First-principles data

EAM (force field) gives the (10-10) surface of hcp Fe (P63/mmc) (8.5 Å film) (remark: doubtful: this method may have relaxed the cell to another structure than the given one) a specific surface energy of 1.14 J/m². Measurements on Fe (Im-3m) find a mean surface energy of 2.17 J/m². GGA-PBE predicts that InPd2Lu2 (P4/mbm) has an atomic volume of 21.4 Å^3/atom.